We ran DD-PBE0 on HSE06 geometries on Ru on Si's site in 4H-SiC in P63mc (4H polytype, charge +1, spin 1/2, on the hexagonal site of Si, about C1 symmetry, nucleus: Si with 4 C at 1.87 to 1.92 Å, 3.1 Å from the atom with the most spin) (remark: sensitive to the k-mesh; the isotropic part lacks core polarization) and found that its isotropic ²⁹Si hyperfine coupling a is -31.0 MHz and its axial ²⁹Si hyperfine coupling b (A∥ = a + 2b) is -3.99 MHz.

When a substitutional gold atom next to an interstitial vanadium atom in silicon-I (charge +1, spin 1/2, about C2v symmetry, nucleus: Si with 4 Si at 2.36 to 2.37 Å, 4.73 Å from the atom with the most spin, mean of 2 alike) is calculated with HSE06 hybrid DFT (remark: the ground state is unsure; may be spin-contaminated; the isotropic part lacks core polarization), the isotropic ²⁹Si hyperfine coupling a is 21.5 MHz and the axial ²⁹Si hyperfine coupling b (A∥ = a + 2b) is 4.26 MHz.